Simulation summary

We ran r2SCAN on RbFeRu2O8 (#12) and found that its average on-site plus induced spin moment μ_s per Fe is 4.1 μ_B and its average on-site plus induced spin moment μ_s per Ru is 1.55 μ_B. When BaLaCoO4 (P212121) is calculated with HSE06, the magnitude of the largest Co magnetic moment within atomic spheres is 2.86 μ_B and the magnitude of the largest O magnetic moment within atomic spheres is 0.19 μ_B. When TiRhPdCu (#47) is calculated with r2SCAN, the average Bader volume per Ti atom is 9.2 Å3, the average Bader volume per Rh atom is 17.1 Å3, the average Bader volume per Pd atom is 16.7 Å3 and the average Bader volume per Cu atom is 11.8 Å3. We ran r2SCAN on LaMnInSe3 (#11) and found that its mean-field ordering temperature is 536 K, its Weiss constant θ is -820 K, its highest magnon speed is 14 km/s and its slowest spin-wave velocity v_sw is 5.4 km/s. When NaPuSn2Cl8 (#2) is calculated with r2SCAN+U, the energy above the ground-state hull is 41 meV/atom and the mass density is 3.63 g/cm3. When Mo3Pd2N (#213) is calculated with r2SCAN, the ħω_p is 1.48 eV, the √⟨v_F²⟩ is 2.18 ×10⁵ m/s and the ρ_0 × λ is 52.6 ×10⁻¹⁶ Ω m². When SrPt2In (#51) is calculated with r2SCAN, the reflectance (λ = 450 nm) is 50 %, the reflectance (λ = 550 nm) is 55 %, the reflectance (λ = 633 nm) is 60 % and the reflectance (λ = 650 nm) is 60 %. We ran r2SCAN on MgCo2Al (#123) and found that its size of the Co NMR quadrupolar coupling C_Q is 24.1 MHz, its highest-frequency Co NQR line is 5.16 MHz, its V_zz at the Al nucleus is -0.43 ×10²¹ V/m², its (V_xx − V_yy)/V_zz at the Al site is 0.00, its size of the Al NMR quadrupolar coupling C_Q is 1.51 MHz and its highest-frequency Al NQR line is 0.454 MHz. We ran r2SCAN+rVV10 on C9H9NO3 (#2) and found that its effective mass of electrons is 3.70 m₀. We ran r2SCAN on Ti5ZnIn2 (#139) and found that its total magnetic moment per atom is 0.00 μB/atom. We ran r2SCAN on La4IrPt (#12) and found that its theoretical band gap including spin-orbit coupling is 0.00 eV. When V2MnRu (#123) is calculated with r2SCAN, the stiffness coefficient c11 is 267 GPa, the stiffness coefficient c12 is 62.5 GPa, the stiffness coefficient c13 is 75.9 GPa, the stiffness coefficient c33 is 233 GPa, the stiffness coefficient c44 is 105 GPa and the stiffness coefficient c66 is 97.1 GPa. We ran r2SCAN shifted to the HSE06 gap on Mg2InNbN4 (#31) and found that its refractive index n (λ → ∞) is 2.32, its optical dielectric constant is 5.36, its n(589 nm) is 2.41, its long-wavelength birefringence is 0.079, its refractive-index anisotropy at 589 nm is 0.098 and its reciprocal dispersive power is 20. We ran r2SCAN+rVV10 on CaPt2Bi2 (#11) and found that its mean net atomic charge of Ca from Bader analysis is 1.45 e, its mean net atomic charge of Pt from Bader analysis is -1.06 e and its mean net atomic charge of Bi from Bader analysis is 0.34 e. When Ta6W5Ge (#71) is calculated with r2SCAN, the Ge 4p PDOS per atom integrated over occupied states is 3.0 and the occupied Ge 4p band centre relative to E_F is -3.95 eV. When CsRbHfF6 (#163) is calculated with r2SCAN, the mean net atomic charge of Cs from Bader analysis is 0.95 e, the mean net atomic charge of Rb from Bader analysis is 0.93 e, the mean net atomic charge of Hf from Bader analysis is 2.89 e and the mean net atomic charge of F from Bader analysis is -0.79 e. When L10 PtCd is calculated with r2SCAN, the Pt-5d N(E_F) per eV per Pt atom is 0.21 and the Cd-4d N(E_F) per eV per Cd atom is 0.009. When C6H8Br2Cl4N4Pd (C2/c) is calculated with r2SCAN+rVV10, the mean net atomic charge of Pd from Bader analysis is 0.65 e, the mean net atomic charge of C from Bader analysis is 0.66 e, the mean net atomic charge of N from Bader analysis is -1.34 e, the mean net atomic charge of H from Bader analysis is 0.36 e, the mean net atomic charge of Br from Bader analysis is 0.05 e and the mean net atomic charge of Cl from Bader analysis is -0.57 e. When CuNb4Te2Se6 (#12) is calculated with r2SCAN+rVV10, the density of electronic states at ε_F is 0.45 per eV per atom. When Zn2(HPO3)2·5H2O (#2) is calculated with r2SCAN, the splitting of the top two valence bands is 0.00 eV. We ran r2SCAN on LaCoIrGe2 (#119) and found that its theoretical bandgap energy is 0.00 eV. When Cs2NaUCl6 (Fm-3m) is calculated with r2SCAN+U shifted to the HSE06 gap, the direct optical absorption onset E_onset at 10 μm⁻¹ is 3.22 eV, the 589 nm absorption coefficient due to k-conserving transitions is 0.00 per μm and the theoretical maximum power conversion efficiency of a 0.5 μm thick solar cell from direct absorption is 3.2 %. We ran HSE06 on Cr4Si4O13 (#2) and found that its theoretical E_g^dir is 2.75 eV. We ran r2SCAN+U on CaCu2GaF8 (#12) and found that its magnetic moment on the copper atom is 0.43 μ_B. We ran r2SCAN on TbMn6Ge6 (P6/mmm) (remark: metallic, and in good metals electrons carry most of the heat) and found that its PBEsol Wiedemann-Franz electronic thermal conductivity κ_el at 300 K is 10 W/(m·K), its bulk modulus divided by modulus of rigidity is 1.38, its longitudinal speed of sound is 5.68 km/s, its S-wave velocity V_S is 3.45 km/s, its mean sound speed is 3.81 km/s, its T_D is 465 K and its lower limit of lattice thermal conductivity is 1.2 W/(m·K). We ran r2SCAN on Mn2Fe3 (C2/c) and found that its volume is 13.3 A^3/atom. We ran r2SCAN+rVV10 on Tl6MnNbS8 (P-43m) and found that its average Bader volume per Tl atom is 28.8 Å3, its average Bader volume per Mn atom is 10.4 Å3, its average Bader volume per Nb atom is 14.3 Å3 and its average Bader volume per S atom is 29.3 Å3. We ran GW (G0W0 from r2SCAN) on Ca3Mg2Cu2Sb4 (#164) and found that its Z(VBM) is 0.76 and its spectral weight of the quasiparticle peak at the CBM is 0.76. When Sc3GeN (#63) is calculated with r2SCAN, the lightness (L*) is 69, the a* value is 4, the b* is -3 and the CIE 1976 a,b chroma is 4. When Pd5InGe (#123) is calculated with r2SCAN, the ħω_p is 5.33 eV, the √⟨v_F²⟩ is 7.98 ×10⁵ m/s, the ρ_0 × λ is 14.5 ×10⁻¹⁶ Ω m², the lowest free-carrier plasma energy is 5.20 eV, the largest intraband plasma frequency is 5.60 eV and the resistivity scaling figure of merit ρλ for the best axis is 12.6 ×10⁻¹⁶ Ω m². When K4Tc2OCl10 (#139) is calculated with r2SCAN+rVV10, the energy above the ground-state hull is 4 meV/atom, the cohesion energy is 3.72 eV per atom and the mass density is 2.83 g/cm3. When CaMnAl11 (#12) is calculated with r2SCAN, the V_zz at the Ca nucleus is -0.96 ×10²¹ V/m², the (V_xx − V_yy)/V_zz at the Ca site is 0.53, the size of the Ca NMR quadrupolar coupling C_Q is 0.952 MHz, the highest-frequency Ca NQR line is 0.198 MHz, the V_zz at the Mn nucleus is 1.40 ×10²¹ V/m² and the (V_xx − V_yy)/V_zz at the Mn site is 0.13.